Computed values

| crystal | system | functional | remark | result |
|---|---|---|---|---|
| the reaction Ru(Me-amd)2(CO)* → Ru(Me-amd)(CO)* + Me-amd* on Ru(10-11) | Me-amd: N,N'-dimethylacetamidinate | harmonic transition-state theory on optB88-vdW//rev-vdW-DF2 | the same calculation in rev-vdW-DF2 missed its lab check on barriers | log10 of the forward rate constant in s⁻¹ (200 °C) 8.1; log10 of the forward rate constant in s⁻¹ (300 °C) 9.2; log10 of the forward rate constant in s⁻¹ (400 °C) 9.9 |
| cyclo[C(CCH)CHCHCHCH]* fragmentation to cyclo[C(C)CHCHCHCH]* + CH* on the (110) surface of molybdenum | - | harmonic transition-state theory on rev-vdW-DF2 | this method missed its lab check on barriers | log10 of the forward rate constant in s⁻¹ (200 °C) 2.1; log10 of the forward rate constant in s⁻¹ (300 °C) 4.1; log10 of the forward rate constant in s⁻¹ (400 °C) 5.5; log10 of the backward rate constant in s⁻¹ (300 °C, per site at unit coverages) 2.7 |
| CH$_3$CH$_2$C(O)CHCHCHCH* + O* -> CH$_3$CHC(O)CHCHCHCH* + OH* on Ir (111) | - | harmonic transition-state theory on r²SCAN+rVV10//rev-vdW-DF2 | the same calculation in rev-vdW-DF2 missed its lab check on barriers; the barrier may be too low, as DFT didn't follow the whole path | log10 of the forward rate constant in s⁻¹ (200 °C, per site at unit coverages) 4.4; log10 of the forward rate constant in s⁻¹ (300 °C, per site at unit coverages) 5.8; log10 of the forward rate constant in s⁻¹ (400 °C, per site at unit coverages) 6.8; log10 of the backward rate constant in s⁻¹ (300 °C, per site at unit coverages) 4.0 |
| the reaction RhCl(CO)2* + Al* → Rh(CO)2* + AlCl* on Rh(111) | - | harmonic transition-state theory on RPBE//rev-vdW-DF2 | the saddle is only one stage's, and another may be higher; DFT didn't follow the whole path | log10 of the forward rate constant in s⁻¹ (200 °C, per site at unit coverages) 11.1; log10 of the forward rate constant in s⁻¹ (300 °C, per site at unit coverages) 11.4; log10 of the forward rate constant in s⁻¹ (400 °C, per site at unit coverages) 11.6; log10 of the backward rate constant in s⁻¹ (300 °C, per site at unit coverages) 1.5 |
| dissociation of adsorbed CHCHCCHO into adsorbed CHCHCCH and O on Cu(111) | - | harmonic transition-state theory on optB88-vdW//rev-vdW-DF2 | the same calculation in rev-vdW-DF2 missed its lab check on barriers | log10 of the forward rate constant in s⁻¹ (200 °C) -6.9; log10 of the forward rate constant in s⁻¹ (300 °C) -3.4; log10 of the forward rate constant in s⁻¹ (400 °C) -0.9; log10 of the backward rate constant in s⁻¹ (300 °C, per site at unit coverages) 4.7 |